Relaxed structures from a DFT study of interstitial Na at the threading mixed (a+c) dislocation in ZnO (P63mc)

They can include metastable forms and reference structures, such as a clean host or a free molecule. Learned potentials proposed many of the starting structures, and made any amorphous part.

The defect in the dipole's cell (NaO336Zn336), relaxed in r2SCAN:
673
Lattice="19.4025 -19.5811 2.2742 19.1206 19.5811 -3.3933 0 0 10.4225" pbc="T T T"
O 21.898 9.297 -1.966
O 17.103 12.103 -1.995
O 23.556 12.124 -1.994
O 20.349 12.103 -1.926
O 15.603 14.994 -1.914
Zn 28.352 7.499 -1.788
O 18.898 14.914 -1.809
O 22.138 14.925 -1.816
Zn 13.822 10.261 -1.642
Zn 26.727 10.254 -1.626
O 17.675 17.719 -1.603
O 20.883 17.712 -1.601
Zn 15.413 7.337 -1.507
Zn 26.897 4.722 -1.41
Zn 25.158 7.479 -1.443
Zn 17.025 10.203 -1.416
Zn 23.518 10.257 -1.396
Zn 15.471 13.067 -1.437
Zn 25.184 13.059 -1.41
Zn 18.693 7.412 -1.309
Zn 21.95 7.454 -1.285
Zn 20.281 10.225 -1.328
Zn 18.721 13.013 -1.291
Zn 21.964 13.038 -1.283
Zn 23.735 4.682 -1.151
Zn 17.265 15.825 -1.16
Zn 20.511 4.662 -1.104
Zn 20.524 15.823 -1.12
Zn 35.759 0.904 -0.98
Zn 28.883 2.082 -0.993
Zn 32.592 1.259 -0.895
Zn 25.738 1.919 -0.911
Zn 19.291 18.619 -0.885
Zn 30.653 -0.527 -0.785
Zn 19.352 1.899 -0.818
Zn 22.549 1.901 -0.827
O 32.908 4.763 -0.693
Zn 21.319 -0.891 -0.477
Zn 24.512 -0.885 -0.497
Zn 27.679 -0.835 -0.539
O 8.456 1.937 -0.516
O 11.655 1.879 -0.534
Zn 34.597 3.747 -0.431
O 7.222 4.702 -0.282
Zn 13.011 0.551 -0.219
Zn 26.558 -3.65 -0.096
O 10.552 4.617 -0.121
O 9.028 7.47 -0.069
O 31.69 -4.418 -0.017
Zn 3.656 0.914 0.032
Zn 6.852 0.927 0.013
Zn 10.031 0.87 -0.002
O 29.866 4.788 -0.016
Zn 17.033 -3.749 0.15
Zn 29.871 -3.518 0.132
O 10.69 10.306 0.087
Zn 28.38 -6.449 0.231
Zn 5.587 3.729 0.249
O 12.305 7.374 0.181
O 28.259 7.542 0.176
Zn 8.835 3.706 0.31
O 26.657 10.301 0.341
Zn 31.565 3.979 0.387
O 13.956 4.394 0.355
Zn 7.362 6.532 0.446
O 13.872 10.278 0.353
Zn 31.625 -6.372 0.499
Zn 12.126 3.562 0.516
O 15.471 7.346 0.491
O 25.107 7.496 0.523
O 12.347 -4.731 0.635
O 26.833 4.725 0.555
Zn 10.594 6.455 0.613
Zn 29.938 6.651 0.594
O 17.054 10.227 0.572
O 23.477 10.289 0.576
O 15.506 13.112 0.553
O 25.121 13.117 0.563
Zn 15.58 -6.579 0.685
O 33.86 -1.733 0.7
O 18.714 7.402 0.676
O 21.939 7.45 0.69
O 20.277 10.244 0.651
O 18.722 13.052 0.691
O 21.932 13.083 0.694
O 10.743 -7.491 0.792
O 17.246 4.54 0.777
O 23.728 4.656 0.821
Zn 12.231 9.259 0.814
Zn 28.33 9.394 0.799
O 17.265 15.881 0.83
Zn 33.351 -3.639 0.937
O 20.524 4.621 0.88
Zn 13.825 6.311 0.944
O 20.495 15.88 0.864
Zn 14.048 -3.926 1.041
O 35.763 1.013 1.006
O 32.589 1.409 1.045
O 28.957 2.004 0.976
Zn 13.829 12.154 0.984
O 25.762 1.878 1.067
Zn 28.477 3.885 1.114
Zn 26.764 6.612 1.054
Zn 15.411 9.242 1.083
Zn 25.118 9.36 1.117
O 19.276 18.687 1.093
O 7.59 -7.468 1.177
Zn 12.423 -6.593 1.215
O 9.297 -4.692 1.206
O 30.638 -0.478 1.161
O 16.165 1.709 1.183
O 19.372 1.825 1.167
O 22.574 1.849 1.155
Zn 17.076 12.095 1.221
Zn 23.565 12.133 1.244
Zn 17.077 6.459 1.258
Zn 23.572 6.549 1.312
Zn 18.658 9.291 1.254
Zn 21.906 9.328 1.269
Zn 20.339 12.1 1.305
Zn 15.564 14.947 1.278
Zn 10.816 -9.342 1.388
O 27.658 -0.871 1.416
Zn 35.528 -0.911 1.4
Zn 15.578 3.614 1.358
Zn 20.341 6.522 1.373
Zn 18.881 14.879 1.41
Zn 22.124 14.904 1.417
O 6.2 -4.638 1.467
O 11.33 -1.956 1.513
O 21.339 -0.964 1.505
O 24.536 -0.946 1.482
Zn 25.355 3.765 1.46
O 34.536 3.883 1.522
O 14.923 -1.387 1.552
O 18.122 -1.027 1.561
Zn 32.52 -0.605 1.561
Zn 18.894 3.719 1.556
Zn 22.15 3.739 1.577
Zn 17.705 17.648 1.634
Zn 20.878 17.67 1.631
Zn 9.251 -6.577 1.696
O 8.168 -1.828 1.654
O 12.967 0.577 1.736
Zn 10.947 -3.844 1.76
O 23.364 -3.75 1.807
O 4.968 -1.837 1.751
Zn 27.412 1.042 1.774
Zn 30.714 1.533 1.811
O 20.142 -3.763 1.871
O 26.632 -3.728 1.891
Zn 17.819 0.899 1.929
Zn 20.988 0.943 1.903
Zn 24.196 0.963 1.865
Zn 34.252 1.97 1.858
O 20.138 -14.891 2.04
O 23.357 -14.885 1.963
O 21.908 -6.547 2.048
O 25.15 -6.527 2.038
O 10.049 0.947 1.97
O 3.678 0.958 2.012
O 6.88 0.979 1.991
O 21.901 -12.116 2.121
O 25.149 -12.098 2.095
O 23.572 -9.324 2.116
O 16.971 -3.888 2.111
Zn 7.824 -3.717 2.085
Zn 14.851 0.623 2.105
O 16.974 -14.836 2.244
O 20.343 -9.344 2.218
O 26.836 -9.296 2.168
O 18.697 -6.595 2.233
O 28.43 -6.446 2.218
Zn 4.631 -3.723 2.23
O 29.985 -3.546 2.158
Zn 22.952 -1.852 2.224
Zn 26.152 -1.823 2.22
Zn 29.388 -1.527 2.173
O 31.367 3.732 2.239
O 5.612 3.777 2.233
Zn 19.855 -18.696 2.35
O 18.691 -12.096 2.29
Zn 19.762 -1.863 2.28
Zn 13.049 -1.464 2.337
Zn 9.828 -0.978 2.343
O 8.877 3.775 2.3
Zn 16.584 -1.979 2.373
Zn 6.59 -0.924 2.429
O 7.385 6.573 2.428
Zn 21.769 -15.88 2.55
O 17.117 -9.332 2.487
O 31.681 -6.393 2.506
Zn 21.771 -4.647 2.542
Zn 24.991 -4.623 2.538
Zn 3.372 -0.939 2.48
O 12.208 3.667 2.52
O 15.486 -12.079 2.621
O 15.491 -6.549 2.648
Zn 33.057 4.664 2.554
O 10.635 6.496 2.601
O 29.852 6.578 2.559
Zn 18.583 -15.9 2.669
Zn 23.536 -13.06 2.686
Zn 25.2 -10.238 2.748
Zn 23.538 -7.443 2.696
Zn 26.775 -7.402 2.737
Zn 18.635 -4.696 2.713
Zn 28.316 -4.496 2.659
Zn 11.732 1.732 2.686
Zn 2.082 1.852 2.739
Zn 5.286 1.879 2.708
Zn 8.493 1.868 2.717
Zn 20.325 -13.078 2.781
Zn 21.983 -10.268 2.784
Zn 20.352 -7.474 2.805
O 12.273 9.271 2.811
O 28.257 9.341 2.764
Zn 28.432 -10.242 2.859
O 13.92 -9.307 2.898
O 13.849 -3.67 2.895
Zn 7.239 4.668 2.943
O 13.878 6.312 2.948
Zn 17.153 -13.045 3.027
Zn 18.782 -10.259 2.969
Zn 30.016 -7.387 2.964
Zn 31.598 -4.512 3.027
O 33.377 -3.567 2.955
O 26.681 6.558 3.023
O 13.892 12.152 2.987
O 12.311 -12.045 3.086
Zn 17.166 -7.47 3.093
O 28.321 3.821 3.074
Zn 10.534 4.57 3.09
Zn 9.005 7.457 3.15
O 15.453 9.225 3.079
O 25.075 9.331 3.086
O 12.333 -6.507 3.183
Zn 15.506 -4.66 3.198
Zn 30.042 4.758 3.223
O 17.112 6.419 3.247
O 18.679 9.27 3.238
O 21.896 9.304 3.245
O 17.116 12.094 3.213
O 23.555 12.132 3.217
Zn 15.594 -10.245 3.311
O 23.527 6.497 3.287
Zn 10.652 10.297 3.304
O 20.353 12.103 3.285
O 15.622 14.971 3.281
O 10.732 -9.279 3.355
O 35.576 -0.832 3.378
O 15.642 3.536 3.365
O 25.264 3.69 3.437
O 20.337 6.476 3.353
Zn 12.241 7.356 3.39
Zn 28.348 7.51 3.418
O 18.905 14.91 3.397
O 22.139 14.928 3.395
Zn 13.989 -12.991 3.454
O 32.537 -0.596 3.482
O 18.901 3.651 3.545
Zn 13.839 4.389 3.537
Zn 14.006 -7.466 3.551
O 22.11 3.665 3.559
Zn 13.829 10.241 3.575
Zn 26.726 10.262 3.586
O 17.667 17.713 3.619
O 20.881 17.713 3.613
O 9.163 -6.503 3.663
O 10.806 -3.708 3.724
Zn 15.413 7.331 3.706
Zn 12.409 -10.209 3.756
O 27.317 1.019 3.77
O 30.629 1.541 3.806
O 34.217 2.071 3.828
Zn 26.836 4.799 3.839
Zn 25.138 7.507 3.774
Zn 17.029 10.197 3.796
Zn 23.51 10.269 3.818
Zn 15.49 13.05 3.778
Zn 25.184 13.064 3.802
Zn 12.514 -4.675 3.885
Zn 33.969 -1.803 3.861
O 17.778 0.825 3.905
O 20.94 0.864 3.883
O 24.123 0.88 3.851
Zn 18.689 7.411 3.903
Zn 21.939 7.463 3.927
Zn 20.278 10.227 3.884
Zn 18.726 13.011 3.922
Zn 21.964 13.043 3.93
Zn 10.841 -7.447 4.039
Zn 17.205 4.592 3.989
O 7.734 -3.636 4.057
O 29.239 -1.405 4.063
O 14.772 0.569 4.064
Zn 28.817 2.249 4.074
Zn 20.501 4.665 4.108
Zn 23.706 4.702 4.06
Zn 17.276 15.813 4.051
Zn 20.526 15.823 4.092
O 4.573 -3.659 4.207
O 22.893 -1.927 4.203
O 26.053 -1.929 4.204
Zn 35.777 0.924 4.245
O 19.866 -18.64 4.331
O 16.586 -2.106 4.349
O 19.708 -1.94 4.258
O 12.962 -1.329 4.301
O 9.737 -0.885 4.329
Zn 32.553 1.16 4.277
Zn 25.696 1.97 4.314
Zn 19.286 18.619 4.327
Zn 7.631 -7.452 4.424
Na 31.312 -2.169 4.444
O 6.52 -0.848 4.409
Zn 16.147 1.847 4.395
Zn 19.345 1.9 4.394
Zn 22.531 1.91 4.385
O 21.777 -15.834 4.529
Zn 9.329 -4.721 4.454
O 21.714 -4.693 4.517
O 24.966 -4.671 4.522
O 3.326 -0.873 4.459
O 32.944 4.808 4.507
O 18.574 -15.831 4.644
O 23.534 -13.028 4.663
O 25.193 -10.232 4.728
O 23.509 -7.456 4.673
O 26.755 -7.447 4.726
O 18.54 -4.757 4.68
Zn 6.197 -4.657 4.708
O 28.27 -4.633 4.678
Zn 21.305 -0.89 4.735
Zn 24.468 -0.871 4.715
Zn 27.537 -0.78 4.666
O 2.038 1.912 4.715
O 5.245 1.937 4.686
O 8.457 1.937 4.696
O 11.655 1.88 4.678
O 20.304 -13.038 4.754
O 21.955 -10.252 4.757
O 28.466 -10.218 4.849
O 20.291 -7.487 4.773
Zn 11.249 -2.08 4.755
Zn 14.891 -1.307 4.784
Zn 18.1 -0.915 4.785
Zn 34.603 3.756 4.758
O 18.729 -10.247 4.937
Zn 8.133 -1.88 4.886
O 7.224 4.701 4.929
O 17.104 -12.996 4.991
O 30.08 -7.361 4.972
Zn 23.33 -3.684 5.03
Zn 4.946 -1.874 4.983
Zn 30.057 0.099 4.968
Zn 13.01 0.55 4.992
Zn 18.294 -17.732 5.093
O 17.074 -7.504 5.059
O 31.702 -4.453 5.123
Zn 20.139 -3.681 5.103
Zn 26.563 -3.656 5.095
O 10.554 4.617 5.09
O 9.03 7.47 5.141
Zn 23.397 -14.92 5.197
O 15.348 -4.768 5.152
Zn 3.661 0.914 5.244
Zn 6.855 0.927 5.224
Zn 10.032 0.87 5.21
O 29.838 4.754 5.201
Zn 20.206 -14.93 5.279
Zn 25.151 -12.114 5.326
O 15.513 -10.26 5.275
Zn 21.908 -6.495 5.285
Zn 25.113 -6.49 5.273
O 10.694 10.308 5.297
O 13.894 -13.024 5.416
Zn 21.938 -12.122 5.36
Zn 23.574 -9.305 5.35
Zn 26.799 -9.316 5.395
Zn 28.323 -6.539 5.415
Zn 17.032 -3.749 5.361
O 12.306 7.375 5.392
O 28.252 7.53 5.385
Zn 17.088 -14.884 5.496
Zn 18.765 -12.109 5.536
Zn 20.38 -9.32 5.46
O 13.898 -7.512 5.514
Zn 18.734 -6.538 5.478
Zn 5.591 3.728 5.46
Zn 8.837 3.706 5.522
Zn 31.578 4.055 5.537
Zn 29.845 -4.185 5.617
O 13.957 4.394 5.567
O 13.874 10.28 5.567
O 26.657 10.295 5.554
O 12.321 -10.252 5.721
Zn 17.187 -9.339 5.73
Zn 31.679 -6.427 5.736
Zn 12.127 3.562 5.729
Zn 7.364 6.531 5.657
O 15.473 7.346 5.704
O 25.12 7.477 5.743
O 12.349 -4.727 5.847
O 26.865 4.678 5.803
Zn 10.596 6.456 5.826
Zn 29.922 6.629 5.799
O 17.058 10.223 5.783
O 23.482 10.282 5.791
O 15.514 13.103 5.766
O 25.122 13.115 5.775
Zn 15.582 -12.121 5.862
Zn 15.58 -6.577 5.896
O 33.834 -1.754 5.879
O 18.717 7.4 5.889
O 21.946 7.445 5.903
O 20.28 10.242 5.863
O 18.725 13.053 5.905
O 21.935 13.081 5.906
O 10.744 -7.486 6.003
O 17.248 4.539 5.99
O 23.739 4.644 6.034
Zn 12.232 9.261 6.029
Zn 28.328 9.383 6.009
O 17.273 15.877 6.039
Zn 14.01 -9.349 6.146
O 29.062 1.842 6.113
O 20.53 4.618 6.092
O 20.497 15.881 6.075
Zn 33.413 -3.67 6.175
O 35.763 0.983 6.229
Zn 13.826 6.311 6.157
Zn 13.828 12.158 6.209
Zn 12.427 -12.093 6.339
Zn 14.049 -3.919 6.253
O 32.543 1.302 6.267
O 25.809 1.847 6.299
Zn 28.495 3.776 6.333
Zn 26.775 6.584 6.277
Zn 15.412 9.242 6.298
Zn 25.122 9.349 6.329
O 19.245 18.685 6.305
O 7.59 -7.461 6.388
Zn 12.425 -6.589 6.426
O 9.297 -4.689 6.417
O 30.708 -0.968 6.389
O 16.167 1.709 6.395
O 19.378 1.824 6.379
O 22.589 1.845 6.368
Zn 17.083 12.089 6.437
Zn 17.079 6.458 6.471
Zn 23.575 6.54 6.526
Zn 18.661 9.289 6.467
Zn 21.909 9.324 6.482
Zn 20.342 12.099 6.517
Zn 23.567 12.129 6.456
Zn 15.594 14.93 6.51
Zn 10.818 -9.337 6.599
Zn 35.504 -0.941 6.627
Zn 15.58 3.614 6.571
Zn 20.344 6.52 6.586
Zn 18.886 14.881 6.627
Zn 22.125 14.905 6.629
O 6.201 -4.634 6.678
O 11.329 -1.953 6.725
O 21.344 -0.963 6.718
O 24.548 -0.954 6.693
O 27.718 -0.94 6.665
Zn 25.355 3.738 6.679
O 34.52 3.865 6.716
O 14.922 -1.39 6.763
O 18.123 -1.027 6.773
Zn 32.518 -0.639 6.848
Zn 18.897 3.719 6.769
Zn 22.155 3.735 6.793
Zn 17.653 17.66 6.835
Zn 20.858 17.675 6.84
Zn 9.252 -6.573 6.908
O 8.168 -1.826 6.866
O 12.968 0.578 6.947
Zn 10.948 -3.842 6.972
O 23.361 -3.749 7.015
O 4.967 -1.835 6.963
Zn 27.46 0.992 7.011
Zn 34.237 1.949 7.014
O 18.252 -17.657 7.07
O 20.141 -3.761 7.082
O 26.634 -3.753 7.085
Zn 17.823 0.899 7.141
Zn 20.996 0.945 7.116
Zn 24.211 0.957 7.08
Zn 30.825 1.821 7.125
O 23.361 -14.885 7.175
O 10.049 0.949 7.181
O 3.676 0.959 7.224
O 6.88 0.981 7.203
O 20.146 -14.887 7.251
O 21.905 -12.115 7.332
O 25.149 -12.103 7.306
O 23.572 -9.326 7.327
O 21.908 -6.546 7.26
O 25.151 -6.535 7.253
O 16.97 -3.888 7.322
Zn 7.824 -3.715 7.297
Zn 14.852 0.622 7.315
O 20.345 -9.342 7.43
O 26.831 -9.312 7.379
O 18.698 -6.592 7.444
O 28.407 -6.495 7.4
Zn 4.631 -3.721 7.442
Zn 22.957 -1.85 7.44
Zn 26.153 -1.84 7.44
Zn 29.355 -1.843 7.416
O 5.611 3.778 7.444
O 31.374 3.756 7.408
O 16.989 -14.829 7.46
O 18.697 -12.092 7.503
O 29.947 -3.795 7.471
Zn 19.764 -1.861 7.492
O 8.877 3.777 7.511
Zn 19.863 -18.693 7.56
Zn 16.585 -1.979 7.585
Zn 13.048 -1.462 7.55
Zn 9.828 -0.977 7.555
Zn 6.59 -0.923 7.641
O 7.385 6.575 7.639
O 17.122 -9.326 7.697
O 31.697 -6.369 7.731
Zn 24.978 -4.629 7.744
Zn 3.37 -0.938 7.694
O 12.208 3.668 7.732
Zn 21.773 -15.88 7.762
O 15.498 -12.062 7.828
Zn 21.769 -4.645 7.753
Zn 33.084 4.665 7.783
O 10.635 6.497 7.813
O 29.848 6.552 7.765
Zn 18.595 -15.894 7.886
Zn 23.536 -13.063 7.9
Zn 23.534 -7.447 7.91
O 15.49 -6.55 7.86
Zn 18.635 -4.694 7.925
Zn 11.733 1.733 7.897
Zn 2.08 1.852 7.95
Zn 5.285 1.881 7.919
Zn 8.493 1.869 7.928
Zn 20.328 -13.075 7.993
Zn 21.982 -10.268 7.996
Zn 25.194 -10.248 7.966
Zn 20.352 -7.472 8.017
Zn 26.758 -7.433 7.976
Zn 28.194 -4.61 7.996
O 12.272 9.273 8.024
O 28.258 9.328 7.975
Zn 28.437 -10.243 8.073
O 13.917 -9.31 8.112
O 13.848 -3.671 8.11
Zn 17.157 -13.038 8.239
Zn 18.784 -10.255 8.181
Zn 30.026 -7.376 8.172
O 33.415 -3.594 8.16
Zn 7.238 4.67 8.155
O 13.879 6.314 8.159
O 26.704 6.509 8.243
O 13.865 12.176 8.207
O 12.304 -12.057 8.307
Zn 17.168 -7.465 8.305
O 28.379 3.659 8.292
Zn 10.535 4.571 8.302
O 15.447 9.233 8.292
O 25.082 9.31 8.298
O 12.331 -6.509 8.395
Zn 15.505 -4.661 8.409
Zn 31.64 -4.475 8.398
Zn 9.004 7.46 8.361
Zn 15.6 -10.232 8.523
Zn 30.019 4.744 8.454
O 17.113 6.422 8.459
O 23.538 6.48 8.499
O 18.677 9.273 8.45
Zn 10.651 10.306 8.512
O 10.728 -9.284 8.567
O 35.469 -0.865 8.604
O 15.645 3.537 8.577
O 25.287 3.651 8.649
O 20.341 6.474 8.565
Zn 12.242 7.36 8.601
Zn 14.007 -12.959 8.674
Zn 13.841 4.391 8.748
Zn 14.003 -7.467 8.762
O 32.447 -0.593 8.8
O 18.906 3.651 8.757
O 22.123 3.66 8.772
O 9.162 -6.504 8.875
O 10.805 -3.708 8.935
Zn 12.404 -10.214 8.966
O 27.363 0.916 8.989
O 30.644 1.393 8.999
O 34.236 2.087 8.987
Zn 12.512 -4.677 9.096
Zn 33.841 -1.869 9.133
O 17.782 0.826 9.117
O 20.948 0.863 9.094
O 24.137 0.864 9.059
Zn 17.209 4.594 9.199
Zn 10.839 -7.45 9.25
O 7.734 -3.636 9.269
O 14.773 0.569 9.275
O 4.574 -3.659 9.419
O 22.914 -1.925 9.418
O 26.11 -1.923 9.415
O 29.304 -1.877 9.409
O 19.864 -18.641 9.542
O 19.716 -1.938 9.469
O 12.963 -1.329 9.513
O 9.736 -0.885 9.541
Zn 7.631 -7.456 9.635
O 16.589 -2.106 9.561
O 6.516 -0.848 9.621
Zn 16.15 1.846 9.606
O 21.775 -15.833 9.742
Zn 9.329 -4.721 9.665
O 21.716 -4.692 9.728
O 24.967 -4.665 9.728
O 3.315 -0.874 9.672
O 18.569 -15.839 9.861
O 23.537 -13.023 9.877
O 25.205 -10.219 9.945
O 23.519 -7.451 9.886
O 18.541 -4.757 9.891
Zn 6.197 -4.657 9.92
O 2.031 1.91 9.927
O 5.241 1.937 9.898
O 20.303 -13.04 9.967
O 21.958 -10.25 9.969
O 20.294 -7.487 9.985
O 26.796 -7.413 9.959
O 28.283 -4.59 9.963
Zn 11.249 -2.08 9.966
Zn 14.892 -1.307 9.996
Zn 18.106 -0.916 9.996
O 18.728 -10.25 10.149
O 28.466 -10.219 10.06
Zn 8.13 -1.88 10.097
O 17.098 -13.006 10.204
O 30.074 -7.368 10.171
Zn 23.332 -3.685 10.246
Zn 4.939 -1.873 10.194
Zn 18.291 -17.74 10.309
O 17.075 -7.506 10.271
Zn 20.14 -3.681 10.316
Zn 23.396 -14.917 10.409
O 15.349 -4.771 10.363
Zn 20.202 -14.931 10.492
Zn 25.155 -12.104 10.537
O 15.512 -10.264 10.488
Zn 21.913 -6.495 10.496
Zn 25.129 -6.484 10.481
O 13.894 -13.034 10.635
Zn 21.937 -12.121 10.571
Zn 23.578 -9.301 10.563
Zn 26.814 -9.289 10.606
Zn 17.073 -14.898 10.702
Zn 18.76 -12.114 10.747
Zn 20.38 -9.321 10.672
O 13.898 -7.514 10.726
Zn 18.736 -6.538 10.69
O 12.318 -10.258 10.931
Zn 17.187 -9.341 10.944
Zn 15.584 -12.122 11.081
Zn 14.007 -9.353 11.356
Zn 12.417 -12.1 11.544
O 18.239 -17.67 12.283
